crystal, system, theory, remark, result
"Al3Sc(111) / TaN(0001) (WC type, N-terminated) coincidence interface containing interstitial C", "one solute per 0.87 nm² of interface, lattice-matched at 1:4 surface cells with a 0° twist, mismatch strain of -1.6% and -1.6% taken up by TaN", r2SCAN, "not checked against measurements; an idealized interface, with no sites tried inside the TaN; the conductor would break within itself first; the fracture surfaces are metastable", "free-surface segregation energy (interstitial, bulk Al3Sc reference, solute on the TaN fracture face, negative = binding) -0.06 eV"
interstitial N at the metastable form of the coincidence interface of Al3Sc(111) with N-terminated wurtzite AlN(000-1), "one solute per 1.16 nm² of interface, lattice-matched at 4:13 surface cells with a 13.9° twist, mismatch strain of 3.2% and 3.2% taken up by AlN", r2SCAN, "not checked against measurements; an idealized interface, with no sites tried inside the AlN; the clean interface may be only metastable; the fracture surfaces are metastable; the conductor would break within itself first; includes a transfer of charge that parted faces wouldn't have", "free-surface segregation energy (interstitial, bulk Al3Sc reference, solute on the AlN fracture face, negative = binding) 0.34 eV"